| Crystal | Space group | Theory | Result |
|---|---|---|---|
| PdCoLa4I2 | No. 10 | r2SCAN+rVV10 | calculated bandgap energy 0.00 eV |
| CuNd2O4 | No. 64 | r2SCAN+U | Cu–O nearest-neighbor distance 1.91 Å; Nd–O nearest-neighbor distance 2.29 Å |
| Y8NiAg2 | C2/m | r²SCAN | Y–Ag nearest-neighbor distance 2.87 Å; Y–Ni nearest-neighbor distance 2.88 Å |
| CaHfAu4 | P4/mmm | r²SCAN | color coordinate L* 70; CIELAB a* 9; CIELAB b* -4; CIELAB chroma C* 10 |
| CuPtTa | No. 187 | r²SCAN | V/N 14.8 Å3/atom |
| NbMn2Si | No. 225 | r²SCAN | PDOS(EF) of manganese 3d orbitals per eV per atom of Mn 0.37; PDOS(EF) of niobium 4d orbitals per eV per atom of Nb 0.33; PDOS(EF) of silicon 3p orbitals per eV per atom of Si 0.10 |
| ordered Ti2Sn0.5Si0.5C | No. 187 | r²SCAN | Ti–C nearest-neighbor distance 2.12 Å; Ti–Si nearest-neighbor distance 2.69 Å; Ti–Sn nearest-neighbor distance 2.95 Å |
| Ba3Mg2Ag2Au4 | P-3m1 | r²SCAN | density of states at the Fermi energy including spin-orbit interaction 0.33 per eV per atom |
| PaRbOBr4 | No. 12 | r2SCAN+rVV10 shifted to the HSE06 gap | long-wavelength refractive index 1.88; optical permittivity ε_opt 3.53; refractive index at 589 nm 1.93; long-wavelength birefringence 0.127; Δn at 589 nm 0.154; Abbe no. 22 |
| Tutton salt Cs2Cr(SO4)2·6H2O | - | r2SCAN+U | ΔEf -1.46 eV/atom |
| GdRaSi4N7 | No. 186 | r²SCAN | Si–N nearest-neighbor distance 1.71 Å; Gd–N nearest-neighbor distance 2.36 Å; Ra–N nearest-neighbor distance 3.02 Å |
| Zn2FeLa2Ge4 | No. 139 | r²SCAN | ΔEf -0.46 eV/atom |